First-principles data

A surface N atom (bonded to 2 Si, and to Si of the adsorbate; 0.2 Å below the adsorbate-free surface's top heavy atom) beside reacted SiHCl3 (split into Cl2HSi (on N and Si) and Cl (on Si)) on clean (0001) surface of β-Si$_3$N$_4$ (coverage 0.67 per nm²) was studied in r2SCAN ΔSCF on r2SCAN+rVV10 geometries (remark: its lab check passed, but had no case like this; the surface is metastable, as it has a lower form; other products may be lower), where its E$_B$(N 1s) (adsorbate-free surface E$_{vac}$ = 0, calibrated to one experimental line) equals 403.66 eV, its nitrogen 1s core-electron binding energy shift (ΔCEBE) from the same level in the substrate equals 1.02 eV, its initial-state component of the N 1s binding energy shift with respect to the substrate line equals 0.94 eV and its ΔBE_final(N 1s) vs. substrate peak equals 0.08 eV.